Calculations on the reaction O-H* + AlMe2(OiPr) → O-AlMe(OiPr)* + CH4 (AlMe2(OiPr) = isopropoxodimethylaluminium) on methylated amorphous SiO₂ with 2.8 Si-CH₃/nm² and 1.4 OH/nm² (model of SiOCH) (1.45 nm² cell, gas at 10 Pa) with transition-state theory on r²SCAN+rVV10 (remark: this method missed its lab check on sticking probabilities; one patch of a glass that a learned potential made; the slab may have a lower form; with estimated vibrations) yield a log10 of the net rate per site in s⁻¹ at 150 °C, ignoring competing reactions of 2.6, a log10 of the net rate per site in s⁻¹ at 250 °C, ignoring competing reactions of 1.2, a log10 of the net rate per site in s⁻¹ at 350 °C, ignoring competing reactions of 0.2 and a log10 of the net rate per site in s⁻¹ at 450 °C, ignoring competing reactions of -0.4.